Computed values

DFT (r2SCAN) predicts that intermetallic Mn2NbAl (P4/mmm) has a wavelength (dip in reflectance) of 570 nm and a reflectance (dip in reflectance) of 48 %.